Calculations on Pm-3m HoHg(110) on F-43m ZnS(110) with r²SCAN+rVV10 (remark: this method failed a lab check: work of separation) yield an interfacial work of separation of 1.83 J/m².